Calculated properties

ordered Sr0.5Ca0.5Cd2Sb2(010) surface (C2/m) (4.7 Å slab) was studied in r2SCAN, where its IP equals 4.7 eV.

Within PBEsol, substitutional B on the Ge site (B_Ge) (next to 2 S and 2 Se) in ordered GeS0.5Se1.5 (C2) (on 1 of 12 sublattice sites) (remark: doubtful: the moment doesn't fit the electron count, so bands are partly filled on this k-mesh) is found to have a net spin magnetic moment per cell of 0.820 μB and a largest local magnetic moment (spin contribution) of 0.113 μB.

Within r2SCAN, a neutral P monovacancy (V_P) (site 3 of 5) in ordered Ga0.2Al0.8P (Cm) (supercell of 30 atoms) (remark: doubtful: the moment doesn't fit the electron count, so bands are partly filled on this k-mesh) is found to have a net spin magnetic moment per cell of 0.785 μB and a largest local magnetic moment (spin contribution) of 0.093 μB.

CoNiSi2 (Pmn21) was studied in MACE-MPA-0 (machine-learned potential), where its volume per atom equals 12 Å³/atom.

The (0001) surface of Pt2Si3 (P63/mmc) (12.1 Å film) was studied in PBEsol (remark: doubtful: it includes the strain energy of another functional's geometry), where its γ_surf equals 1.3 J m-2.

Within PBE, B33 HfNi(001) surface (Cmcm) (6.1 Å slab) is found to have an average nearest-neighbor distance of 2.572 Å, a slab thickness d between the centres of the outermost atoms of 3.911 Å and a minimum atomic pair distance r_min of 2.557 Å.

Within PBEsol, Ba2Cl3F (Pmc21) is found to have a Voigt–Reuss–Hill shear modulus of 10.74 GPa, a modulus of elasticity (Hill average) of 29.32 GPa, a highest Γ-point phonon frequency of the simulation cell of 226.9 1/cm, a mixing energy relative to BaF2 and BaCl2 in the Pnma structure of 8.950 meV per atom, an isotropic Poisson ratio (VRH) of 0.365 and a polycrystalline P-wave velocity of 3.398 km s⁻¹.

A neutral Ge monovacancy (V_Ge) in rutile GeO2 (supercell of 48 atoms) was studied in PBEsol, where its average nearest-neighbor outward relaxation at the defect site equals 0.079 Å and its maximum change in position of a host atom equals 0.110 Å.